{"compound": "KLaTi2O6", "space_group": "No. 38", "system": "S incorporated on the O sublattice (site 3 of 3), 1 in 24", "method": "GGA-PBEsol", "unit cell dimension a [Å]": 8.044, "b [Å]": 5.497, "length of lattice vector c [Å]": 5.511, "mean dopant-site bond length (CN = 2) [Å]": 2.318, "relative change in volume per atom [%]": 3.527}
{"compound": "Ag2Al", "space_group": "No. 129", "system": "(110) face, 8.1 Å film", "method": "AM05", "remark": "doubtful", "electronic density of states near the Fermi level (within about 0.2 eV) [states/eV per atom]": 0.347}
{"compound": "Cs2CoSe2F", "space_group": "No. 164", "method": "HSE", "volume per atom [A^3/atom]": 24}
{"compound": "VCo8", "space_group": "I4/mmm", "system": "(110) surface, 5.2 Å film", "method": "r²SCAN", "remark": "doubtful", "γ_surf [J m-2]": 2.5}
{"compound": "SrPtAl2Si", "space_group": "Fmm2", "method": "DFT-LDA", "electronic density of states near the Fermi level (within about 0.4 eV) [states/eV per atom]": 0.352}
{"compound": "Ti6W3CoNi2", "space_group": "Cmmm", "method": "PET-OMat-S (machine-learned potential)", "modulus of rigidity (Hill average) [GPa]": 53.27, "Hill-averaged Young's modulus [GPa]": 144.5, "maximum zone-centre vibrational frequency of the computational cell [cm-1]": 297.4, "energy relative to the composition-weighted average of Ti2WCo and Ti2WNi in their P4/mmm forms [meV atom⁻¹]": 2.822, "VRH Poisson's ratio": 0.356, "polycrystalline P-wave velocity [km s⁻¹]": 5.009}
{"compound": "Ta4Pt4AlIn3", "space_group": "No. 215", "method": "PET-OMat-S (machine-learned potential)", "bulk modulus B0 [GPa]": 165}
{"compound": "Y3Co2Ni", "space_group": "No. 123", "method": "HSE", "electronic density of states near the Fermi level (within about 0.2 eV) [states/eV per atom]": 0.401, "spin polarisation of the electronic states near the Fermi level [%]": 32.30, "maximum site-projected spin moment [μ_B]": 1.537}
{"compound": "YGaSe2", "space_group": "No. 166", "system": "neutral vacancy on the Y sublattice, 28-atom cell, from the pure elements", "method": "GGA-PBEsol", "defect formation enthalpy ΔHf [eV]": 5.6}
{"compound": "YPd2Zn4", "space_group": "No. 136", "system": "(100) face, 11.0 Å film", "method": "TASK", "electronic density of states near the Fermi level (within about 0.2 eV) [states/eV per atom]": 0.405}
{"compound": "NaAlPO4F", "space_group": "No. 15", "system": "Si incorporated on the P sublattice, 1 in 4", "method": "r2SCAN+rVV10", "net μ_spin per cell [μ_B]": 1, "maximum site-projected spin moment [μ_B]": 0.278}
{"compound": "K3Au3As2", "space_group": "No. 166", "system": "neutral vacancy on the K sublattice (14-fold site), 32-atom cell", "method": "optB88-vdW", "calculated largest eigenvalue gap in the neighborhood of the Fermi level [eV]": 1.096, "calculated HOMO-LUMO gap [eV]": 0.000}